Computed values

half-Heusler NbCoSb was studied in DFT (r2SCAN), where its energy of the ZrBeSi-type phase relative to this phase equals 152 meV atom⁻¹.